Compound; Space group; Case; Method; Remark; Result
Al(Me-amd)(C2H5)2 adsorbed on Al/Co-terminated CoAl(110); -; Me-amd: N,N'-dimethylacetamidinate; detailed balance with unit sticking on optB88-vdW//rev-vdW-DF2; the same calculation in rev-vdW-DF2 missed its lab check on binding energies; log10(k_des/s⁻¹) at 200 °C 0.8
amorphous GaZnO_x (Ga/Zn = 1/2); -; "Ga atom (bonded to 4 O; 3.64 Å from the defect) at interstitial H (charge -1; as H on metal; nearest metals Ga at 1.6 Å, Zn at 2.9 Å, Zn at 3.1 Å, Ga at 3.2 Å and Zn at 3.4 Å)"; LAK on r²SCAN geometries; "such values missed their lab check; a learned potential made the glass; usually not the lowest form at this charge; the sign means little, as η is near 1"; nuclear quadrupole coupling constant C_Q of ⁷¹Ga 15.5 MHz
dissociation of adsorbed AlCl3 into adsorbed AlCl2 and Cl on the F-covered, Al-terminated Al3Ta(110) surface (15.1 F nm⁻²); -; slab cell with a surface area of 1.4 nm²; RPBE//rev-vdW-DF2; "the surface itself rearranges; the layer rearranges into a lower form than its reference; it may split as it lands; counts from the reactant's rearranged layer; the search may have missed a lower arrangement of the layer; may include a further rebuilding of the surface"; activation energy (Ea) relative to the adsorbed reactant state 0.32 eV
C; No. 227; B_C-Mg_C, charge 0, spin 1/2, about Cs symmetry, nucleus: C with 4 C at 1.50 to 1.56 Å, 1.5 Å from the atom with the most spin, mean of 2 alike; DD-PBE0 on HSE06 geometries; -; "isotropic ¹³C hyperfine coupling constant -13.3 MHz; axial component b of the carbon-13 hyperfine tensor (A∥ = a + 2b) 2.33 MHz; site spin magnetisation (Voronoi-cell integration) 0.008 electrons"
Bi1 Sb1 Te3; No. 10; Li_Bi center, ordered alloy, chemical potentials referenced to the elemental phases; rev-vdW-DF2 with HSE06 band edges; "an unsure finite-size correction; not checked against measurements"; "formation energy ΔEf with the Fermi level at the center of the bandgap -0.95 eV; favored charge state for the Fermi level at the gap center -2 e"
bare (110)-oriented molybdenum surface; -; ordered monolayer of the alcohol C4H10O (R-OH → RO* + ½ H2, R = butyl), 4.09 × 10¹⁴ molecules/cm², 2 per cell; optB88-vdW on rev-vdW-DF2 geometries; "this kind of calculation missed its lab check; such changes were mostly too negative; noisy by about 0.05 eV"; ΔΦ -1.95 eV
Ni2 Si1; No. 62; Mg_Ni center, most favorable crystallographically distinct site, rich conditions limited only by the pure elements or spontaneous vacancies, no other intermetallics or compounds included; RPBE on r²SCAN geometries; not checked against measurements; "heat of solution of bulk magnesium at the Ni-rich limit 1.12 eV; heat of solution of bulk magnesium at the Si-rich limit 0.35 eV"
amorphous La2O3 with one added In atom; -; defect charge +2, EF at mid-gap, mean over cells (lowest-energy site in each); PBEsol on r²SCAN geometries; "not checked against measurements; a learned potential made the glass; an electronic state is unsure; the glass settled further in some cells; this method may prefer other sites"; "heat of solution relative to bulk In 0.39 eV; insertion energy relative to an isolated In atom -2.34 eV"
removal of one chlorine atom from an isolated TaCl5(AsH3) molecule to leave TaCl4(AsH3); -; -; CCSD(T)//ωB97X-D3(BJ); not checked against measurements; bond dissociation energy (BDE) at 0 K 3.65 eV
Ag; -; silver-vacancy-assisted migration of silver-site manganese, path: the lowest for long-range travel; PBEsol; -; activation barrier for hopping 0.75 eV
pristine NiAl(110); -; ordered monolayer of the phosphonic acid C6H7O3P (R-PO(OH)2 → RPO3H* + ½ H2, R = phenyl), 3.46 × 10¹⁴ molecules/cm², 2 per cell; rev-vdW-DF2; -; "average number of molecule–surface bonds 2 per molecule; mean bonding distance between oxygen in the molecule and aluminum in the surface 1.90 Å"
Ga1 N1; -; Mn_Ga-F_i, most stable geometry for each charge state; DD-r²SCAN; not checked against measurements; "V_rel (q = -1, EF = VBM) 9.1 Å3; charge-state -1 relaxation volume, Fermi level pinned to the conduction band edge 3.0 Å3; dΔE_f/dε for (001) in-plane biaxial strain (positive in tension), q = -1, εF = 0 at the VBM -137 meV/%; strain sensitivity of the defect formation energy under [100] uniaxial tensile stress, signed minimum over orientations (q = -1, Fermi level at VBM) -63 meV/%; maximum strain derivative of the defect formation energy over orientations, uniaxial tension along [100], charge state -1, Fermi level at the VBM -37 meV/%"
adsorbed CH on tetragonal WSi2(112) (Si termination, 4.8 Cl/nm² preadsorbed); -; slab cell with a surface area of 1.24 nm²; RPBE//rev-vdW-DF2; "the same calculation in rev-vdW-DF2 missed its lab check on clean surfaces; the surface itself rearranges"; change in adsorption energy relative to the clean surface (positive = weaker binding) 0.21 eV
Ge(110) whose top-layer Ge atoms each carry one F; -; "etch step (*Ge)GeF3 + Br2(g) → *GeBr + GeBrF3(g) (Br2 breaking the last Ge-Ge back bond; once the site has reacted with 2 F2), 1.36 nm² slab cell"; r²SCAN+rVV10; not checked against measurements; reaction energy ΔE = E(separated products) − E(separated reactants) -2.07 eV
clean (001)-oriented monoclinic HfO2 surface; -; "F atom (in C4F4; bonded to C, and to Hf of the surface) of reacted hexafluorobutadiene (split into C4F4 (on Hf and O) and 2 × F (on Hf)), surface coverage 0.95 nm⁻²"; PBEsol ΔSCF on r²SCAN+rVV10 geometries; "not checked against measurements; the surface is metastable, as it has a lower form; other products may be lower"; EB(F 1s) minus EB of F bonded to C in gaseous C4F6 (F–C 1.31 Å) -3.21 eV
amorphous Al2O3 with 7.2 F atoms/nm²; -; "C atom (bonded to 3 H and C; one of 3 alike) of intact adsorbed GaEt3, surface coverage 0.90 nm⁻²"; r²SCAN ΔSCF on r²SCAN+rVV10 geometries; "not checked against measurements; one small patch, and a learned potential made the glass; the surface is metastable, as it has a lower form; a bond of the surface opens"; "C 1s binding energy shift relative to C bonded to 3 H and C in gas-phase GaEt3 0.45 eV; initial-state part of the C 1s shift (relative to C bonded to 3 H and C in gaseous GaEt3) 1.19 eV; final-state contribution to the C 1s core-level binding-energy shift relative to C bonded to 3 H and C in gas-phase GaEt3 -0.74 eV"